compound	space group	theory	result
Rb<sub>2</sub>MnBrCl<sub>5</sub>	#107	r2SCAN+U+rVV10	n-type DOS effective mass 1.4 m_0; electron effective density of states (Nc) at room temperature 4.1e+19 per cm³; energy separation to the next conduction band of the same spin 0.15 eV; valence-band hole effective mass 1.5 m_0; density of states effective mass of holes 3.9 m_0; effective density of states in the valence band at room temperature 1.9e+20 per cm³
PaI<sub>4</sub>F	#87	r2SCAN+rVV10	n-type DOS effective mass 26 m_0; electron effective density of states (Nc) at room temperature 3.4e+21 per cm³; energy difference between the first and second conduction bands 0.11 eV; valence-band hole effective mass 3.2 m_0; density of states effective mass of holes 6.8 m_0; effective density of states in the valence band at room temperature 4.5e+20 per cm³